Simulation summary

## ordered MgSnS0.5Te1.5 in #99
PET-OMat-S (machine-learned potential) results
volume: 28.4 Å³ per atom

## HfTiNb2Si4 in Pmmm
rMS-RPBEl results
electronic density of states near the Fermi level (within about 0.2 eV): 0.510 states/eV per atom

## Mo-Ni-Pt compound Mo2NiPt in #25
r²SCAN results
a: 2.688 Å
unit-cell edge length b: 4.355 Å
lattice parameter c: 4.831 Å
volumetric mass density: 13.09 g cm⁻³
average nearest-neighbor distance: 2.675 Å
minimum first-shell coordination distance d_min of Mo: 2.679 Å

## C20H8S2 in P21/c, at 1.5 GPa
HSE06+D3(BJ) results
remark: doubtful
direction-averaged hole mass mh (harmonic mean): 2.988 m₀

## MgBe2Zn2S5 (magnesium beryllium zinc sulfide) in #160, -3% biaxial strain parallel to (10-10)
r²SCAN results
direction-averaged hole mass mh (harmonic mean): 0.564 m₀
E(ε) − E(0): 16.71 meV per atom
mean in-plane stress σ∥ (positive = tensile): -4.955 GPa

## MgZn6S6Se in #160, -1% biaxial strain parallel to (0001)
r²SCAN results
a: 3.824 Å
lattice parameter c: 66.77 Å
volumetric mass density: 4.054 g cm⁻³
average nearest-neighbor distance: 2.339 Å
minimum first-shell coordination distance d_min of S: 2.319 Å
maximum first-shell bond length around sulfur: 2.450 Å

## HfZrTi2Nb4Ge4 in Amm2, +2% uniaxial strain along [100]
r²SCAN results
volume: 18.0 Å³ per atom

## NbMo3Co3 in P-6m2
HSE06 results
electronic density of states near the Fermi level (within about 0.2 eV): 0.597 states/eV per atom

## CaSn2Te3 in P-3m1, +2% biaxial strain in the (0001) plane, other dimensions held
PET-OMat-S (machine-learned potential) results
E(ε) − E(0): 6.855 meV per atom
mean in-plane stress σ∥ (positive = tensile): 1.576 GPa

## ordered Sn0.75Ge0.25Te in #13, +3% uniaxial deformation along [001], cell otherwise fixed
MACE-MPA-0 (machine-learned potential) results
E(ε) − E(0): 5.441 meV per atom
longitudinal stress in uniaxial tension (+) or compression (−): 1.802 GPa

## In7NAs3Sb3 in #160
vdW-DF3-opt1 results
electronic density of states near the Fermi level (within about 0.4 eV): 0.131 states/eV per atom

## AgBC4PN3 in #160, -1.2% uniaxial strain parallel to [11-20]
PBEsol results
remark: doubtful
CBM effective mass: 3.21 m₀